Simulation summary

With r2SCAN meta-GGA, we obtain for BaLaTi2N5 (P4/mmm) (+0.5% uniaxial deformation along [001]) an average Poisson strain of -0.116 %.
With r2SCAN meta-GGA, we obtain for TiAl3-type VPt3 (-1% uniaxial deformation along [001]) an average Poisson strain of 0.342 %.
Calculations on DyPtSb (I-4m2) (+1% uniaxial deformation along [001]) with DFT (PBEsol) yield an average Poisson strain of -0.306 %.
With r2SCAN meta-GGA, we obtain for In2Ga3P4Sb (R3m) (-1.5% uniaxial deformation along [11-20]) an average Poisson strain of 0.384 %.
With r2SCAN meta-GGA, we obtain for Cu2ZnGaTe4 (I-4) (+0.5% uniaxial deformation along [100]) an average Poisson strain of -0.151 %.
With r2SCAN meta-GGA, we obtain for Ba2CuNi3P8 (P-4m2) (-3.6% uniaxial deformation along [110]) an average Poisson strain of 1.201 %.
With r2SCAN meta-GGA, we obtain for InBi (P4/nmm) (+1% uniaxial strain along [110]) an average Poisson strain of -0.444 %.
With DFT (PBEsol), we obtain for CrRuFe2 (P4/mmm) (+0.8% uniaxial deformation along [110]) (remark: doubtful) an average Poisson strain of -0.183 %.
With r2SCAN meta-GGA, we obtain for CdHg3S2Te2 (R3m) (-2% uniaxial deformation along [1-100]) an average Poisson strain of 0.726 %.
Calculations on WCo2Ni (P4/mmm) (+2.4% uniaxial deformation along [001]) with r2SCAN meta-GGA yield an average Poisson strain of -0.799 %.
Calculations on Sn4GeTe5 (I4/mmm) (+3% uniaxial strain along [001]) with r2SCAN meta-GGA yield an average Poisson strain of -0.042 %.
With r2SCAN meta-GGA, we obtain for Cu8Ga (I4/mmm) (+1% uniaxial deformation along [001]) an average Poisson strain of -0.416 %.